Simulation summary

| compound | space group | method | result |
|---|---|---|---|
| Mg4TiN4 | P-1, No. 2 | an optimally tuned hybrid (PBE-based) | calculated excess of the least direct gap over the band gap, by the optimally tuned hybrid 0.12 eV; tuned share of exact exchange at short range 17.6 %; spread of the Wannier function that it's tuned on 1.70 Å² |
| tetragonal PbBi2Nb2O9 | - | an optimally tuned hybrid (PBE-based, with a spin-orbit correction) | calculated excess of the least direct gap over the band gap, by the optimally tuned hybrid 1.15 eV |